First-principles data

| formula | case | method | remark | magnetisation integrated within the H2O group's atomic spheres at t = 98.76 fs [μB] | magnetisation integrated within the H2O group's atomic spheres at t = 121.21 fs [μB] |
|---|---|---|---|---|---|
| α-cristobalite SiO2(101) with 4.9 single silanols per nm², then modified (added HCl: 1.2 per nm²) | recoil ejection of H2O from the surface, kick along the outward normal to the group H2O as a whole, which has 1 O-Si bond to the surface and whose O lies 1.40 Å below the highest atom, 1.63 nm² cell at 0 K, one trajectory after a recoil of 7.274 eV | r2SCAN molecular dynamics | may be off, as the trajectory didn't conserve energy well | 0.00 | 0.00 |